Within DFT (LDA), a neutral Ir monovacancy in cubic AlIrV6 in Pm-3, #200 (cell size N_atoms = 32) is found to have a density of states within about 0.4 eV of the Fermi level of 1.143 states/eV per atom.

Within DFT-PBEsol, tetragonal germanium phosphide is found to have a density of states within about 0.4 eV of the Fermi level of 0.254 states/eV per atom.